First-principles data

1. ordered Cd0.2Zn0.8S(100) surface (space group Imm2, #44): DFT-r2SCAN ionization potential (IP) 6.30 eV
2. CrRb2F5(001) surface (space group Pnma, #62): r2SCAN+rVV10 ionization potential (IP) 4.34 eV